DFT results

At the PET-OMat-S (machine-learned potential) level, Au2Ag [Immm] shows a volume of 17.9 Å³ per atom. At the GGA-PBEsol level, Ta2Ga3 [P4/m] shows a calculated band gap of 0.00 eV.